Simulation summary

PBEsol gives Si: the Si(001) surface with 1 Ge and 3 H added, structure a36ece an energy relative to the initial configuration of -0.38 eV.